Calculations on Cr2FeIr (No. 47) with r2SCAN yield a N(E_F) with SOC of 0.96 per eV per atom and an E_coh with spin-orbit coupling of 4.51 eV per atom.
Calculations on BaAg6Sn2 (No. 123) with r2SCAN yield a N(E_F) with SOC of 0.29 per eV per atom.
Calculations on TaMnPd6 (No. 123) with r2SCAN yield a N(E_F) with SOC of 0.24 per eV per atom.
Calculations on Pd4Au3Sb (No. 139) with r2SCAN yield a N(E_F) with SOC of 0.35 per eV per atom.
Calculations on Ba2Sn2As2P (No. 12) with r²SCAN+rVV10 yield a N(E_F) with SOC of 0.17 per eV per atom.
Calculations on Ni2PtGe (No. 123) with r2SCAN yield a N(E_F) with SOC of 0.38 per eV per atom.
Calculations on Co14IrPt (No. 123) with r2SCAN yield a N(E_F) with SOC of 0.76 per eV per atom and an E_coh with spin-orbit coupling of 4.77 eV per atom.
Calculations on TiTaPdAu (P4mm) with r2SCAN yield a N(E_F) with SOC of 0.43 per eV per atom.
Calculations on Ba3InHf2O9 (P-3m1) with r2SCAN yield a N(E_F) with SOC of 0.52 per eV per atom.
Calculations on Ba2Ir3As4 (No. 69) with r2SCAN yield a N(E_F) with SOC of 0.71 per eV per atom.
Calculations on Mg2AgAu (No. 225) with r2SCAN yield a N(E_F) with SOC of 0.26 per eV per atom.
Calculations on SrPt2P2 (P4/nmm) with r2SCAN yield a N(E_F) with SOC of 0.61 per eV per atom.
With r2SCAN, we obtain for YCo6Sn6 (No. 191) a N(E_F) with SOC of 0.61 per eV per atom.
Calculations on La8CoRhIr2 (P2/m) with r2SCAN yield a N(E_F) with SOC of 0.71 per eV per atom and an E_coh with spin-orbit coupling of 4.92 eV per atom.
With r2SCAN, we obtain for SrAu3Sn (No. 107) a N(E_F) with SOC of 0.41 per eV per atom.
With r2SCAN, we obtain for Y3Pt4Ga4 (Immm) a N(E_F) with SOC of 0.52 per eV per atom.